{"formula": "PbPaF6", "sg": "Fm-3m", "xc": "r2SCAN shifted to the HSE06 gap", "onset of direct absorption at 10 per μm [eV]": 5.92, "direct absorption at 589 nm [per μm]": 0.00, "efficiency of an ideal solar cell 0.5 μm thick by direct absorption [%]": 0.0}
{"formula": "CsAuI2Cl", "sg": "I4/mmm", "xc": "r2SCAN+rVV10 shifted to the HSE06 gap", "onset of direct absorption at 10 per μm [eV]": 0.89, "efficiency of an ideal solar cell 0.5 μm thick by direct absorption [%]": 25.7}
{"formula": "Fr6BaF8", "sg": "Fm-3m", "xc": "r2SCAN shifted to the HSE06 gap", "onset of direct absorption at 10 per μm [eV]": 8.34, "direct absorption at 589 nm [per μm]": 0.00, "efficiency of an ideal solar cell 0.5 μm thick by direct absorption [%]": 0.0}
{"formula": "Cs2SrVCl6", "sg": "Fm-3m", "xc": "r2SCAN+U+rVV10 shifted to the HSE06 gap", "onset of direct absorption at 10 per μm [eV]": 6.05, "direct absorption at 589 nm [per μm]": 0.00, "efficiency of an ideal solar cell 0.5 μm thick by direct absorption [%]": 0.0}